beta-gallium(III) oxide (#12), Os substituting for Ga (Os_Ga), charge +1, spin 1, on the Ga site with 6 O at a mean 2.00 Å, about Cs symmetry, nucleus: Ga with 6 O at 1.92 to 2.09 Å, 3.11 Å from the atom with the most spin, mean of 2 alike; PBEsol on HSE06 geometries (remark: the isotropic part lacks core polarization); ⁶⁹Ga isotropic hyperfine coupling: -23.6 MHz; b(⁶⁹Ga) (axial hf term, A∥ = a + 2b): 0.42 MHz
α-gallium nitride, pair made of Al substituting for Ga and Mn substituting for Ga (Al_Ga–Mn_Ga), charge +1, spin 3/2, about C1 symmetry, nucleus: Ga with 4 N at 1.94 to 2.00 Å, 3.2 Å from the atom with the most spin; r²SCAN on HSE06 geometries (remark: the isotropic part lacks core polarization; in a test radical the isotropic part was over 25% off the all-electron value); ⁶⁹Ga isotropic hyperfine coupling: 29.5 MHz; b(⁶⁹Ga) (axial hf term, A∥ = a + 2b): 1.59 MHz
zinc blende gallium arsenide, pair made of B substituting for Ga and an As vacancy (B_Ga–V_As), charge 0, spin 1/2, about Cs symmetry, nucleus: Ga with 4 As at 2.44 to 2.49 Å, 3.9 Å from the atom with the most spin, mean of 2 alike; r²SCAN on HSE06 geometries (remark: this charge is never the stable one; the isotropic part lacks core polarization; in a test radical the isotropic part was over 25% off the all-electron value); ⁶⁹Ga isotropic hyperfine coupling: 62.7 MHz; b(⁶⁹Ga) (axial hf term, A∥ = a + 2b): 1.59 MHz